Simulation summary

DFT (r2SCAN) predicts that a neutral aluminum antisite on the antimony site (next to 4 Ga) in Ga3AlAs2Sb2 (Pm, No. 6) (32-atom cell, chemical potentials of the pure elements) has a formation energy of 1.7 eV.
DFT (PBEsol) gives a hafnium atom occupying a titanium lattice site (site 2 of 4) in Ti4CrCN4 (R3m, No. 160) (1/16 substitution) a ΔE_sub of 0.4 eV.
DFT (r2SCAN) predicts that Sc2NiAg (P4/mmm, No. 123) has a D(E) averaged from about 0.2 eV below to about 0.2 eV above EF of 0.688 states/eV per atom and a ⟨vF⟩ of 5.167 10⁵ m/s.
DFT (PBEsol) predicts that a neutral antimony antisite on the scandium site (5-fold site) in Sc3ZrSb2 (P-4m2, No. 115) (24-atom cell, chemical potentials of the pure elements) has a formation energy of 2.5 eV.
DFT-LDA predicts that the IrRh3 (1 0 0) surface (I4/mmm, No. 139) (slab thickness = 7.6 Å) has a D(E) averaged from about 0.2 eV below to about 0.2 eV above EF of 1.844 states/eV per atom.
hybrid DFT (HSE06) gives the Mn3Al2B2 (1 0 0) surface (Cmmm, No. 65) (slab thickness = 5.7 Å) a D(E) averaged from about 0.2 eV below to about 0.2 eV above EF of 0.278 states/eV per atom and a spin polarisation in the vicinity of the Fermi level of 1.62 %.
r2SCAN+D4 predicts that the (001) surface of SrIn2I4 (C2/m) (16.4 Å film) has an E_vac − E_CBM of 2.7 eV.
TASK gives the Ga2Al3P3Sb2 (1 0 0) surface (Imm2, No. 44) (slab thickness = 8.1 Å) a calculated direct band gap of 1.828 eV.
DFT (PBEsol) predicts that a neutral Mg vacancy in MgHgS2 (Pmc21) (32-atom cell, from the pure elements) (remark: doubtful) has a formation energy of 5.5 eV.
rev-vdW-DF2 gives Zr2IClBr4 (Amm2) a D(E) averaged from about 0.4 eV below to about 0.4 eV above EF of 0.633 states/eV per atom and a ZrIBr2–ZrClBr2 mixing energy (Cmcm endmembers as reference) of 3.950 meV/atom.
DFT (r2SCAN) predicts that La9Ru4In5 (I4/mmm, No. 139) has a D(E) averaged from about 0.4 eV below to about 0.4 eV above EF of 0.690 states/eV per atom.
BEEF-vdW predicts that a silicon atom occupying an aluminum lattice site (9-fold site) in RuAl3 (P4_2/mnm, No. 136) (1/24 substitution) (remark: doubtful: it includes the strain energy of another functional's geometry) has a ΔE_sub of 0.5 eV.